Simulation summary

According to r²SCAN+D3(BJ), orthorhombic AuAsS [Pca2$_{1}$, #29] (biaxially strained by +3% in the (001) plane, cell otherwise fixed) has a mean in-plane normal stress in the tension-positive convention of 3.237 GPa. At the DFT-r2SCAN level, cubic TaRuCoGa [F$\bar{4}$3m, #216] (biaxially strained by +2% in the (111) plane) shows a mean in-plane normal stress in the tension-positive convention of 7.991 GPa. At the DFT-PBEsol level, monoclinic Ba$_{5}$SnS$_{6}$ [C2/m, #12] (biaxially strained by -3% in the (100) plane) shows a mean in-plane normal stress in the tension-positive convention of -2.189 GPa. At the DFT-r2SCAN level, monoclinic La$_{4}$Pt$_{2}$Pd$_{2}$As$_{3}$P [C2, #5] (biaxially strained by -1% in the (001) plane) shows a mean in-plane normal stress in the tension-positive convention of -2.703 GPa. According to DFT-r2SCAN, tetragonal TaNb$_{9}$ [P4/mmm, #123] (biaxially strained by +2% in the (001) plane, cell otherwise fixed) has a mean in-plane normal stress in the tension-positive convention of 7.019 GPa. At the rev-vdW-DF2 level, tetragonal SnPbSeTe [P4/nmm, #129] (biaxially strained by -1.5% in the (001) plane) shows a mean in-plane normal stress in the tension-positive convention of -2.164 GPa. According to DFT-r2SCAN, tetragonal Li$_{4}$OBr$_{2}$ [I4/mmm, #139] (biaxially strained by -1% in the (110) plane) has a mean in-plane normal stress in the tension-positive convention of -0.742 GPa. According to DFT-r2SCAN, cubic Mg$_{4}$SiGeO$_{8}$ [F$\bar{4}$3m, #216] (biaxially strained by +1.5% in the (001) plane, cell otherwise fixed) has a mean in-plane normal stress in the tension-positive convention of 6.096 GPa.